DFT results

PET-MAD-S 1.6 (machine-learned potential) predicts that Mg2Pb5S5Se2 (Cm) (uniaxial [010] strain of -1%) has an atomic volume of 24.8 Å3/atom.

MACE-MPA-0 (machine-learned potential) predicts that LuSc5Se4Te4 (P-1) has an atomic volume of 26.6 Å3/atom.